Computed values

a 4-atom In cluster on bare WC(0001), ending in W, unreacted with the surface | r2SCAN+rVV10 (remark: this method missed its lab check; a larger cell may hold a lower, longer shape) | energy of the heaped or upright form less the flat-lying form: 1.37 eV